DFT results

Formula, Space group, Functional, Calculated band-gap energy [eV]
CuFe2(P2O7)2, P21/c, HSE06, 3.86